{"compound": "amorphous phase of In-Ga-Zn-O with 5:1:3 cation stoichiometry", "system": "nearest metal to an H on metal at an O vacancy holding one H (charge +1)", "method": "HSE06 ΔSCF on r2SCAN geometries", "remark": "not checked against measurements; a learned potential made the glass", "scatter (1σ) of the core-level Ga 2p binding-energy shift (over 5 sites where that is Ga) [eV]": 0.26}
{"compound": "SiMe3(NMe2) adsorbed on fluorinated hexagonal La2O3(0001), with 15.0 F per nm²", "system": "coverage 0.83 per nm², intact", "method": "r2SCAN+rVV10", "remark": "not checked against measurements; one of several forms of this termination; the surface is metastable, as it has a lower form", "adsorption energy (negative if bound) [eV]": -1.19}
{"compound": "O-precovered Rh(211) (7.5 O per nm²) with adsorbed H₂", "system": "1.07 nm² cell", "method": "RPBE//rev-vdW-DF2", "remark": "the same calculation in rev-vdW-DF2 missed its lab check on clean surfaces; it may split as it lands", "change in adsorption energy from the clean surface (positive if weaker) [eV]": 0.31}
{"compound": "Ir", "space_group": "Fm-3m, cubic", "system": "random substitution of iridium by indium, 12.0 per 100 lattice sites", "method": "PBEsol", "typical distance from In to the nearest In [Å]": 2.88, "typical distance from In to the nearest Ir [Å]": 2.73, "typical distance from Ir to the nearest Ir [Å]": 2.66}
{"compound": "zinc blende AlP", "system": "Znᵢ center, charge +2, no free-carrier scattering, 1e20 defects/cm³", "method": "HSE06 (partly with r2SCAN force constants) + T-matrix and Boltzmann transport", "remark": "the same calculation in r2SCAN missed its lab check on dopants that give free carriers; the defect's scattering is probably a little low", "mean phonon-defect scattering rate (1 THz) [ns⁻¹]": 0.25, "mean phonon-defect scattering rate (1.5 THz) [ns⁻¹]": 1.8, "mean phonon-defect scattering rate (2 THz) [ns⁻¹]": 9.7, "mean phonon-defect scattering rate (3 THz) [ns⁻¹]": 180, "mean phonon-defect scattering rate (4 THz) [ns⁻¹]": 130, "mean phonon-defect scattering rate (6 THz) [ns⁻¹]": 140}
{"compound": "α-cristobalite SiO2(101) with 4.9 Si-H per nm²", "system": "etch step (*O)3SiH + HF(g) + H2O(g) → (*O)2SiHF + *OH + H2O(g) (HF breaking the Si-O back bond, with H2O as the proton's relay), 1.63 nm² cell", "method": "HSE06-D3(BJ)//r2SCAN+rVV10", "remark": "not checked against measurements", "co-adsorption energy of both molecules before reaction (negative if bound) [eV]": -0.76, "reaction energy (from the separated reactants to the separated products) [eV]": 0.14, "reaction energy (from the separated reactants to the separated products, at the best site found) [eV]": -0.28, "reaction energy (from the separated reactants to the adsorbed products, before desorption) [eV]": -0.35}
{"compound": "c-Si", "system": "Nᵢ–Bi_{Si}, charge +1, spin 1/2, about Cs symmetry, nucleus: Bi with 4 Si at 2.64 to 2.77 Å, part of the defect, 3.38 Å from the atom with the most spin", "method": "PBEsol on HSE06 geometries", "remark": "sensitive to the k-mesh; the isotropic part lacks core polarization", "isotropic ²⁰⁹Bi hyperfine coupling a [MHz]": 2719, "axial ²⁰⁹Bi hyperfine coupling b (A∥ = a + 2b) [MHz]": 31.8}
{"compound": "wurtzite AlN", "space_group": "P63mc", "system": "Ga on Al's site next to Zn on Al's site, charge 0, spin 1/2, about Cs symmetry, nucleus: Al with 4 N at 1.87 to 1.90 Å, 1.9 Å from the atom with the most spin", "method": "PBEsol on HSE06 geometries", "quadrupole coupling eQVzz/h of ²⁷Al [MHz]": 4.17, "net spin on the atom (in its Voronoi cell) [electrons]": -0.001}
{"compound": "amorphous ternary oxide containing gallium and zinc in a mole ratio of 1 to 1", "system": "Ga atom (bonded to 4 O at 1.83 to 1.92 Å) (the higher in coupling of 2 such), defect-free, quenched sample 5", "method": "r²SCAN", "remark": "such values missed their lab check; a learned potential made the glass", "quadrupole coupling C_Q of ⁷¹Ga [MHz]": 24.0, "field-gradient asymmetry η": 0.37}
{"compound": "amorphous InGaZnO₄ surface with 6.9 OH groups per nm²", "system": "band of the Ga-O stretch of O bonded to Ga and W (one mode per cell) at the reacting site before the step O-H* + O-WF5* → (O)2WF4* + HF (earlier: WF6 binds at O-H and loses F as HF), 1.2 nm² cell", "method": "rev-vdW-DF2", "remark": "not checked against measurements; one small patch, and a learned potential made the glass; less sure, as it couples to atoms that were held", "infrared intensity (per cell, field normal to the surface) [km/mol]": 10}
{"compound": "hydroxylated α-Al2O3(0001), with 15.3 bridging OH per nm²", "system": "band of the O-H stretch of hydrogen-bonded OH bonded to three Al (one mode per cell) at the reacting site after the step O-SiMe3* + AlMe3 → O-AlMe2* + SiMe4 (earlier: SiMe3(NMe2) binds at O-H and loses NMe2 as HNMe2), 1.4 nm² cell", "method": "rev-vdW-DF2", "remark": "not checked against measurements; the product may have lower forms", "infrared intensity (per cell, field normal to the surface) [km/mol]": 8.2}
{"compound": "zinc blende InP", "space_group": "F-43m, cubic", "system": "interstitial carbon (Cᵢ) diffusion, path: the lowest for long-range travel, charge 0", "method": "r²SCAN", "remark": "a change of spin could lower the barrier", "migration barrier [eV]": 1.27}